Simulation summary

4H-carborundum, B replacing Si neighboring Cl replacing C (BSi–ClC), 4H polytype, charge -1, spin 1/2, on the hexagonal site of C and the quasi-cubic site of Si, about C1 symmetry, nucleus: C with 4 Si at 1.83 to 1.89 Å, 1.83 Å from the atom with the most spin by HSE06 → ¹³C hyperfine tensor eigenvalue with the smallest absolute value 30.6 MHz, principal ¹³C hyperfine coupling constant of intermediate magnitude 31.1 MHz, A(¹³C) principal value (largest in magnitude) 36.8 MHz, core spin-polarisation contribution to the ¹³C Fermi contact term -0.21 MHz
adsorbed AlH2Cl → adsorbed AlH2 + adsorbed Cl on η2-CuAl(001) with Al/Cu termination, lattice axes labelled so that b < c < a by harmonic transition-state theory on r2SCAN+rVV10//rev-vdW-DF2 (remark: the same calculation in rev-vdW-DF2 missed its lab check on barriers) → 200 °C forward rate constant, log10(k/s⁻¹) 7.5, 300 °C forward rate constant, log10(k/s⁻¹) 8.3, 400 °C forward rate constant, log10(k/s⁻¹) 8.8, log10(k_rev/s⁻¹) at 300 °C, per site at unit coverages 8.8, common logarithm of the reaction probability per molecule striking the surface from the gas at 300 °C 0.0
amorphous InZnO_x (In/Zn = 5/1), O atom (bonded to 4 In; 3.08 Å from the defect) at interstitial H (charge +1; as a hydroxyl; nearest metals In at 2.5 Å, In at 2.6 Å, In at 2.7 Å, In at 2.8 Å and Zn at 2.9 Å) by r²SCAN (remark: such values missed their lab check; a learned potential made the glass) → NQCC C_Q for ¹⁷O -1.47 MHz, EFG asymmetry parameter η 0.50
H/Si(100)-(2×1) (1 ML, one H per dimer atom), C atom (in C5H7NiO2; bonded to 3 H and C; one of 2 alike) of the adsorbed product of the step Si-H* + Ni(acac)2 → Si-Ni(acac)* + Hacac, 0.85 nm⁻² coverage by PBEsol ΔSCF on r2SCAN+rVV10 geometries (remark: not checked against measurements; the product may have lower forms) → core-level C 1s binding-energy shift (relative to C bonded to 3 H and C in gaseous Ni(acac)2) -0.85 eV